Computed values

Compound	System	Theory	Remark	Reaction energy without zero-point or thermal corrections [eV]	ΔG at 200 °C with each gas at 1 bar [eV]	ΔG at 300 °C with each gas at 1 bar [eV]	ΔG at 400 °C with each gas at 1 bar [eV]
reaction 2 Ni(CH2CHCH2)Cp(g) + SiCl4(g) + 8/5 H2(g) → Ni2Si(s) + 16/5 CpH(g) + 4 HCl(g)	-	optB88-vdW//rev-vdW-DF2	this method missed its lab check, putting depositions too far uphill	1.19	-0.79	-1.17	-1.55
the reaction Ti(N(CH3)2)2Cl2(g) + 5/2 [AlI3]2(g) + 13/2 H2(g) → Al3Ti(s) + 2 AlCl(g) + 2 CH3NCH2(g) + 15 HI(g)	-	r²SCAN+rVV10//rev-vdW-DF2	this method missed its lab check, putting depositions too far uphill	23.47	16.19	14.87	13.57
molybdenum film growth reaction Mo(C6H6)2(g) + 6 HCHO(g) → Mo(s) + 6 C2H2(g) + 6 CO(g) + 6 H2(g)	-	r²SCAN+rVV10//rev-vdW-DF2	this method missed its lab check, putting depositions too far uphill	16.20	6.80	5.16	3.50
reaction Ir(EtCp)(chd)(g) + 69/2 H2O2(g) → Ir(s) + 13 CO2(g) + 43 H2O(g)	chd: 1,3-cyclohexadiene	r²SCAN+rVV10//rev-vdW-DF2	this method missed its lab check, putting depositions too far uphill	-110.92	-124.98	-127.76	-130.46
reaction 5 Ni(tmeda)Cl2(g) + 3 AlI3(g) → Ni5Al3(s) + 4 tmeda(g) + 2 C2H2(g) + 2 HCN(g) + 9/2 I2(g) + 10 HCl(g)	tmeda: tetramethylethylenediamine	optB88-vdW//rev-vdW-DF2	this method missed its lab check, putting depositions too far uphill	17.60	5.11	2.90	0.70
reaction Ru(CH2CHCH2)2(cod)(g) + 28 O3(g) → Ru(s) + 14 CO2(g) + 11 H2(g) + 28 O2(g)	cod: 1,5-cyclooctadiene	rev-vdW-DF2	this method missed its lab check, putting depositions too far uphill	-91.49	-108.81	-112.11	-115.37
the reaction 3 Rh(Me-amd)(CO)2(g) + 4 SiH3CH3(g) → Rh3Si4(s) + 3 HMe-amd(g) + 2 C2H4(g) + 6 CO(g) + 13/2 H2(g)	HMe-amd: N,N'-dimethylacetamidine, Me-amd: N,N'-dimethylacetamidinate	optB88-vdW//rev-vdW-DF2	this method missed its lab check, putting depositions too far uphill	1.35	-5.27	-6.51	-7.76
reaction Rh(acac)(CO)2(g) + 1/2 BH3(g) → Rh(s) + 1/2 BH2OC(CH3)(CHC(CH3)(O))(g) + 2 CHCOH(g) + 1/2 CO2(g)	acac: acetylacetonate	RPBE//rev-vdW-DF2	this method missed its lab check, putting depositions too far uphill	4.21	2.95	2.70	2.46
reaction Ni(dmap)2(g) + 2/3 Si3H8(g) → NiSi2(s) + CH3N(CH3)CH2C(CH3)O(g) + CH3CHCH2(g) + CH3NCH2(g) + 8/3 H2(g) + H2O(g)	dmap: 1-dimethylamino-2-propoxide	r²SCAN+rVV10//rev-vdW-DF2	this method missed its lab check, putting depositions too far uphill	0.39	-3.74	-4.51	-5.28
the reaction 2 Al(CH3CH(CH2)CH3)3(g) + IrCp(CO)2(g) → IrAl(s) + AlCp(g) + 6 CH3C(CH2)CH3(g) + 2 CO(g) + 3 H2(g)	-	r²SCAN+rVV10//rev-vdW-DF2	this method missed its lab check, putting depositions too far uphill	4.90	-2.34	-3.64	-4.93
reaction RhF6(g) + 4 [Al(CH3)2Cl]2(g) + 9/2 H2(g) → RhAl(s) + 4 Al(CH3)Cl2(g) + 3 Al(CH3)F2(g) + 9 CH4(g)	-	optB88-vdW//rev-vdW-DF2	this method missed its lab check, putting depositions too far uphill	-17.36	-21.40	-22.32	-23.21
the reaction Sc(acac)3(g) + 6 AlH3(N(CH3)3)(g) → Al3Sc(s) + 3 AlH2(acac)(g) + 6 N(CH3)3(g) + 6 H2(g)	acac: acetylacetonate	RPBE//rev-vdW-DF2	this method missed its lab check, putting depositions too far uphill	-0.49	-5.76	-6.77	-7.78